compound  functional  remark  reaction enthalpy at 298 K [kJ/mol]
vapor-phase conversion of MoBr4 to Mo(CH3CH(CH3)O)Br3 by protonolysis with CH3CH(CH3)OH (byproduct HBr)  PW6B95-D3(BJ)//ωB97X-D3(BJ)  the same calculation in ωB97M-V missed its lab check on transition metals' reaction enthalpies  13.7